Calculated properties

We ran r2SCAN+rVV10 on CuCoMnSe3 [P21/m] and found that its log moment slope with log volume is 0.31 and its hydrostatic bulk modulus is 25.3 GPa.